First-principles data

At the LAK on r²SCAN geometries level, an H atom (of a hydroxyl; nearest O at 0.968 and 2.46 Å; its O has Zn at 1.96 Å (which has 4 O), Zn at 2.01 Å (5 O)) at an O vacancy holding two H (charge +2; as one H on metal and a hydroxyl; the missing O was bonded to 1 In, 1 Ga and 1 Zn; nearest metals In at 2.0 Å, Ga at 2.0 Å, Zn at 2.5 Å, Zn at 2.9 Å and Ga at 2.9 Å) in non-crystalline InGaZnO$_{4}$ formed by cooling at 3 kelvin per picosecond (remark: such values missed their lab check, which had only other elements; a learned potential made the glass) shows a nuclear quadrupole coupling constant C_Q of ²H of 0.296 MHz and a quadrupole asymmetry parameter η of 0.02.